Simulation summary

DFT (PBEsol) run on TiHf4C5 (I4/m), (1 0 0)-oriented surface, thickness t = 7.2 Å finished: DOS within ~0.2 eV of EF = 0.125 states/eV per atom